When the Si recoil in ordered Si0.5Ge0.5 in F-43m (T = 0 K, N = 144 atoms, CN = 4 (Ge), PKA direction [0.34 0.92 -1], 49° off the PKA→Ge bond vector, impact parameter b = 1.0 Å to Si 3.8 Å ahead) is calculated with r2SCAN molecular dynamics (remark: not checked against measurements), the total formation energy of the relaxed defects left by a recoil of 10.9 eV is 7.02 eV and the total formation energy of the relaxed defects left by a recoil of 11.9 eV is 7.02 eV.

We ran r2SCAN meta-GGA on Zn on Ga's site at the prismatic stacking fault on (11-20) in GaN in P63mc (with a shift of 1/2[1-101], charge -1) and found that its net atomic charge of Zn from Bader analysis, site nearest the fault plane is 1.10 e, its shortest interatomic distance from Zn at the site adjacent to the fault plane (closest site) is 1.964 angstrom, its net atomic charge of Zn from Bader analysis, far from the fault is 1.12 e and its dNN(Zn) far from the fault is 2.021 angstrom.

We ran transition-state theory on rev-vdW-DF2//r2SCAN+rVV10 on the reaction [C5H13O2Si]* + Ru(dmbd)(CO)3 → [C5H13O2Si]Ru(dmbd)(CO)2* + CO (Ru(dmbd)(CO)3 = tricarbonyl(2,3-dimethylbutadiene)ruthenium) at a full inhibitor layer of trimethoxy(propyl)silane (bound by Si(nPr)(OMe)3 + H* → SiC5H13O2* + CH4O; 2.8 per nm²), less one molecule per cell, on OH-terminated amorphous SiO2 (4.1 OH nm⁻²) (10 Pa gas pressure, 1.45 nm² cell) (remark: not checked against measurements; an unconfirmed saddle; one patch of a glass that a learned potential made; the slab has a lower form; with estimated vibrations) and found that its log10 of the net rate per site in s⁻¹ at 150 °C, ignoring competing reactions is -19.0, its log10 of the net rate per site in s⁻¹ at 250 °C, ignoring competing reactions is -16.1 and its log10 of the net rate per site in s⁻¹ at 350 °C, ignoring competing reactions is -14.0.

We ran DFT (PBEsol) on Ga-substituted polar orthorhombic Hf0.5Zr0.5O2 with Ga on 6.25% of cation sites and 1.56% of the O sites vacant to compensate it (mechanically free, single Hf15Zr15Ga2O63 SQS, monodomain, long axis as 1, polarization as 3, sign of P taken from the fluorite reference) (remark: not checked against measurements) and found that its e33 is -1.18 C m⁻², its e31 is -1.39 C m⁻², its e32 is -1.53 C m⁻², its e15 is -0.24 C m⁻² and its e24 is 0.92 C m⁻².

When an O atom (bonded to 3 In; to 3 In and 1 Zn without the defect; 3.34 Å from the defect) at interstitial H (charge +1; as a hydroxyl; nearest metals Ga at 2.5 Å, In at 2.7 Å, Zn at 3.0 Å, In at 3.2 Å and Ga at 3.6 Å) in amorphous InGaZnO4 (cooled at 270 K/ps) is calculated with HSE06 on r2SCAN geometries (remark: such values missed their lab check; a learned potential made the glass), the ¹⁷O quadrupole coupling C_Q (eQV_zz/h) is 3.38 MHz.

When the gas-phase reaction InF3(NHMe2) → InF3 + HNMe2 is calculated with a collision-limit estimate on r2SCAN-D4//PBE0-D3(BJ) (remark: not checked against measurements), the upper bound on log10(k∞/s⁻¹) at 200 °C is 0.4, the upper bound on log10(k∞/s⁻¹) at 300 °C is 3.4 and the upper bound on log10(k∞/s⁻¹) at 400 °C is 5.6.

When an additional H atom in a-Ru50Ta50 (1.96, 1.96, 1.98 and 1.98 Å from four nearby tantalum atoms, at one cell's lowest-energy site) is calculated with r2SCAN meta-GGA (remark: a learned potential made the glass), the Bader charge QB of hydrogen is -0.66 e, the rough estimate of the partial volume of hydrogen is 2.1 Å3 and the greatest distance moved by a host atom (one of the tantalum atoms) is 0.11 angstrom.

We ran r2SCAN+rVV10 on wurtzite Al0.75Sc0.25N with Y on 4.17% of the cation sites (stress-free, one quasi-random Al34Sc12Y2N48 cell) and found that its ε11^S (static, ⊥ c) is 9.40 and its εzz (static, z ∥ c) at constant strain is 12.47.

We ran ωB97M-V/SMD//B3LYP-D4 on Ga–O bond cleavage in GaF2(H2O)-OGa(OH)2(H2O) (a cluster model of Ga2O3) by H3PO4 in aqueous solution (3 additional explicit waters, etchant concentration 1 mol/L, via initial coordination of the entering group to the metal) (remark: this method missed its lab check; includes the metal's uptake of water; the metal may hold too few waters; forms with a further bridge, which can be much lower, were left out) and found that its electronic energy of the product complex relative to the isolated reactants is -109.3 kJ mol⁻¹.

When a single F-for-O substitution in amorphous-phase Ga2O3 (site: O, original bonds: O–Ga 1.84 Å, O–Ga 1.84 Å, O–Ga 1.91 Å) is calculated with HSE06 (relaxed in HSE06) (remark: a learned potential made the glass; not checked against measurements; one site in one model; may include the glass's own relaxation; the ion has left its site, so it's more like an interstitial near a neutral vacancy), the (+/-) transition level below the conduction band is 0.44 eV.

When Y in place of Zr paired with a vacancy of O at the 180° domain wall on (100) in polar orthorhombic (Pca21) ZrO2 (with the tetragonal pattern reversed and the polar layers in register, charge +1, defect at (0, 0, 0) and (-0.25, -0.25, 0.25) of the non-polar parent's cell, 3-fold O site, one defect per 51 Å² of wall, wall moving with oxygen crossing the cation plane) is calculated with r2SCAN on r2SCAN+rVV10 geometries (remark: not checked against measurements; the wall slides freely from some places; uncorrected for its images' field, which can attract the wall), the overall DW propagation barrier across the defect site (easier direction) is 1.196 eV and the overall migration barrier of the domain wall past the defect in the harder direction is 1.268 eV.

When CHCHC(CHC)CHCH(a) → CHCHC(CHC)CHC(a) + H(a) on the Ni(111) facet is calculated with harmonic transition-state theory on r2SCAN+rVV10//rev-vdW-DF2 (remark: the same calculation in rev-vdW-DF2 missed its lab check on barriers), the log10 of the forward rate coefficient in s⁻¹ at 200 °C is 7.7, the log10 of the forward rate coefficient in s⁻¹ at 300 °C is 8.7, the log10 of the forward rate coefficient in s⁻¹ at 400 °C is 9.4 and the log10 of the reverse rate constant in s⁻¹ at 300 °C, per site at unit coverages is 8.5.

When decomposition of adsorbed CCCCC to adsorbed CCCC and adsorbed atomic carbon on Si-terminated NbSi2(10-12) is calculated with rev-vdW-DF2 (remark: the surface itself rearranges), the length of the breaking C-C bond at the TS is 2.23 angstrom, the modulus of the imaginary harmonic frequency of the transition structure on a rigid slab is 260 cm-1, the q_ads(TS), net Bader charge is -5.46 e and the zero-point energy correction to the forward activation energy is -0.05 eV.

When the Σ5 (210)[001] symmetric tilt grain boundary in bcc Nb is calculated with r2SCAN meta-GGA (remark: this method missed its lab check), the grain boundary formation energy is 1.200 J/m^2 and the V_exc/A is 0.16 angstrom.

We ran r2SCAN+rVV10 on In-doped wurtzite Zn0.67Mg0.33O with In on 8.33% of cation sites and charge-compensating vacancies on 4.17% of cation sites (no applied stress, one SQS realization with cell contents Zn26Mg16In4O48) and found that its mean Born effective charge of zinc at right angles to the c axis is 2.04 e, its Z*33(Zn), mean, with axis 3 along c is 2.06 e, its mean Born effective charge of magnesium at right angles to the c axis is 1.87 e, its Z*33(Mg), mean, with axis 3 along c is 2.03 e, its mean Born effective charge of indium at right angles to the c axis is 2.86 e and its Z*33(In), mean, with axis 3 along c is 3.18 e.

When nitrogen vacancy near the interface of silicon (001) with Si2N2O (0.4 Å from interface 2 into the Si, bonded to 3 Si atoms) is calculated with HSE06 hybrid DFT (remark: one site in one model; one charge is only metastable; the carrier is trapped on other atoms nearby; this method missed its lab check), the vertical transition level relative to the Si valence band maximum, q = +3 → +2 is -0.26 eV, the E_rel (q: +3 → +2, after the vertical transition) is 0.31 eV and the total mass-weighted displacement, +3/+2 is 2.0 amu^½ Å.